DFT results

* PtIn2 (Fm-3m), +1.5% uniaxial strain along [110]: DFT-HSE06 (remark: without LO-TO splitting) highest-frequency Γ mode without LO–TO splitting 139 1/cm
* Al3PAs2 (I-4m2): DFT-PBEsol formation enthalpy -0.47 eV/atom
* NaAsCO (R-3): DFT-PBEsol electron effective mass 0.57 m_e
* Ga4Al2N4SbP (Cm), (100) in-plane biaxial strain of +3%: r²SCAN+SOC mean density of states in a window of roughly ±0.4 eV centred on EF 0.091 states/eV per atom, E(ε) − E(0) 23.51 meV/atom, mean in-plane stress σ∥ (positive = tensile) 8.122 GPa
* Li2MgBr4 (Cmmm), shear strain of +1.5% between the [100] and [001] directions: DFT-r2SCAN frequency of the lowest Γ-point optical mode (negative values denote imaginary frequencies) 67.17 1/cm
* CsRb3K2As2 (P3m1), uniaxial [0001] strain of +2%, laterally clamped: DFT-PBEsol mean density of states in a window of roughly ±0.2 eV centred on EF 0.549 states/eV per atom, E(ε) − E(0) 1.149 meV/atom, σ (uniaxial, tension positive) 0.435 GPa
* Ca2OPo (P4/nmm): DFT-r2SCAN electron effective mass 0.34 m_e
* Mg6Hf2ZrIn3 (C2/m): DFT-PBEsol formation enthalpy -0.15 eV/atom
* Zr4PdPt3Ge4 (P-43m): DFT-r2SCAN frequency of the lowest Γ-point optical mode (negative values denote imaginary frequencies) 101.0 1/cm
* Ti2VNi (P4/mmm): DFT-r2SCAN D_calc 6.047 g/cm³, average distance from each atom to its closest neighbor 2.628 Å, a 3.022 Å, unit cell dimension c 6.175 Å, average of the 14 shortest interatomic distances from the V site 2.820 Å
* ordered Hg0.5Zn0.5Se (Pmn2_1): DFT-PBEsol cell volume per atom 25.3 Å^3/atom
* Ti3Sn2S5Se5 (P3m1): r²SCAN+D3(BJ) frequency of the lowest Γ-point optical mode (negative values denote imaginary frequencies) 14.79 1/cm
* MoFe3Si2 (P4/mmm): rev-vdW-DF2 theoretical band gap Eg 0.00 eV
* HfTiNbCu (P4mm), constrained to the HfTiNbAu lattice: DFT-r2SCAN theoretical band gap Eg 0.00 eV
* CdGe3I8 (R-3m): r²SCAN+rVV10 theoretical band gap Eg 2.04 eV
* BaMg2P2O8 (P-3): DFT-PBEsol formation enthalpy -2.77 eV/atom
* BaTaBiO6 (P312): r²SCAN0+SOC theoretical direct band gap 4.237 eV
* AgInTeSe (P1): DFT-r2SCAN polycrystalline longitudinal sound velocity 3.145 km s⁻¹, polycrystalline shear wave velocity 1.651 km s⁻¹, θD from the mean sound velocity 187.9 K
* BaAg2GeSSe3 (P1): SCAN+rVV10 theoretical band gap Eg 0.52 eV
* SrCaSb (I4/mmm): LDA+SOC theoretical band gap Eg 0.00 eV
* Cu3Ni4Ge2 (P-3m1): r²SCAN+rVV10 formation enthalpy -0.14 eV/atom
* V2Pd2C (R-3m): optB86b-vdW mean density of states in a window of roughly ±0.2 eV centred on EF 1.029 states/eV per atom
* Ba3SnS4 (Pmm2), at 2 GPa: DFT-r2SCAN cell volume per atom 29.1 Å^3/atom
* SrSnSO6 (P312): DFT-HSE06 cell volume per atom 12.8 Å^3/atom
* BaPAs (P21/m): DFT-PBEsol formation enthalpy -0.77 eV/atom
* ScHfO (P4/nmm): DFT-r2SCAN mean density of states in a window of roughly ±0.2 eV centred on EF 0.554 states/eV per atom, ħω_p (directional average) 3.583 eV, Drude plasma frequency for light polarized in the basal plane 3.636 eV, c-axis Drude plasma frequency 3.474 eV, ρ × λ (directional average) 14.32 10⁻¹⁶ Ω m², product of resistivity and electron mean free path in the ab plane 15.28 10⁻¹⁶ Ω m²
* LiNi2Si (Fm-3m): DFT-PBEsol formation enthalpy -0.54 eV/atom
* BaCd2Sb (P4mm): DFT-PBEsol θD from the mean sound velocity 107.4 K
* In2Pd3Zn (P4/mmm): optB88-vdW mean density of states in a window of roughly ±0.2 eV centred on EF 0.379 states/eV per atom
* SrCu2 (P6/mmm): DFT-PBEsol formation enthalpy 0.00 eV/atom
* HfZrZnGa (I-4m2): DFT-HSE06 (remark: without LO-TO splitting) highest-frequency Γ mode without LO–TO splitting 203 1/cm
* ordered Mg0.5Hg0.5Te (P3m1), pressure: 3 GPa: DFT-PBEsol cell volume per atom 31.8 Å^3/atom